Simulation summary

At the hybrid DFT (HSE06) level, SiPF$_7$ in P2$_1$3, cubic shows a calculated least direct gap of 7.69 eV. According to DFT-PBEsol, Li$_5$V$_4$N$_8$ in P1, triclinic has a bulk modulus of 81 GPa. At the phonons alone in r2SCAN, at 300 K level, NaYB$_8$ in Cmmm, orthorhombic (spin-orbit: if heavy) shows a phonon-limited resistivity at 300 K of 28.62 μΩ cm and a mean free path of electrons at 300 K in r2SCAN, with any correction for spin-orbit coupling of 12.4 nm. At the r2SCAN+rVV10, with independent particles level, La$_4$RuN$_5$ in Immm, orthorhombic (gap: HSE06, wavelength: 248, period: 100, width: 30, height: 150) shows a film's refractive index n at 248 nm of 2.56 and a film's extinction coefficient k at 248 nm of 1.20.